KCu2VS4 (Ama2, no. 40) by r2SCAN meta-GGA → second-order elastic constant C11 42.0 GPa, second-order elastic constant C12 15.0 GPa, second-order elastic constant C13 11.1 GPa, second-order elastic constant C22 35.8 GPa, second-order elastic constant C23 14.6 GPa, second-order elastic constant C33 91.6 GPa